| crystal | space group | case | theory | result |
|---|---|---|---|---|
| cubic barium metatitanate | No. 221 | (110) biaxial strain, ε = +0.8% | GGA-PBE | energy relative to the unstrained cell 1.674 meV/atom; mean in-plane stress, positive in tension 2.728 GPa |
| SnBi2CaO6 | No. 148 | (0001)-plane biaxial strain: +1.5%, cell clamped out of plane | GGA-PBE | energy relative to the unstrained cell 3.774 meV/atom; mean in-plane stress, positive in tension 2.684 GPa |
| AlScCu2O4 | No. 187 | (11-20)-plane biaxial strain: +3%, cell clamped out of plane | GGA-PBEsol | energy relative to the unstrained cell 25.95 meV/atom; mean in-plane stress, positive in tension 11.79 GPa |
| ordered Cd0.75Hg0.25Te | No. 8 | (010) biaxial strain, ε = -0.5% | PET-OMAD-S (machine-learned potential) | energy relative to the unstrained cell 0.295 meV/atom; mean in-plane stress, positive in tension -0.277 GPa |
| InAl3P2As2 | R3m | -2.25% biaxial strain in the (0001) plane, other dimensions held | PET-MAD-S 1.6 (machine-learned potential) | energy relative to the unstrained cell 13.05 meV/atom; mean in-plane stress, positive in tension -4.253 GPa |
| dinickel boride (Ni2B) | No. 140 | (110) biaxial strain, ε = +1% | PET-OMat-S (machine-learned potential) | energy relative to the unstrained cell 2.281 meV/atom; mean in-plane stress, positive in tension 4.118 GPa |
| CuAuRb6O2 | No. 187 | (0001) biaxial strain, ε = +3.6% | GGA-PBEsol | energy relative to the unstrained cell 4.464 meV/atom; mean in-plane stress, positive in tension 0.592 GPa |
| ZrHf4CN4 | No. 160 | (0001) biaxial strain, ε = +1% | PET-MAD-S 1.6 (machine-learned potential) | energy relative to the unstrained cell 2.889 meV/atom; mean in-plane stress, positive in tension 3.856 GPa |
| Al3P2As | No. 156 | uniaxial strain ε = -3.6% along [0001] | MACE-MPA-0+D3(BJ) (machine-learned potential) | energy relative to the unstrained cell 11.91 meV/atom; uniaxial stress, positive in tension -4.946 GPa |
| Al2Ga4P3As3 | No. 8 | uniaxial strain ε = +3% along [010] | GFN1-xTB (tight binding) | energy relative to the unstrained cell 5.442 meV/atom; uniaxial stress, positive in tension 2.533 GPa |
| CsKH6SnO6 | No. 146 | (0001) biaxial strain, ε = +3% | GGA-PBE | energy relative to the unstrained cell 0.626 meV/atom; mean in-plane stress, positive in tension 0.419 GPa |
| AlGaIn2O6 | No. 146 | (0001)-plane biaxial strain: +3%, cell clamped out of plane | SevenNet-0 (machine-learned potential) | energy relative to the unstrained cell 25.93 meV/atom; mean in-plane stress, positive in tension 11.59 GPa |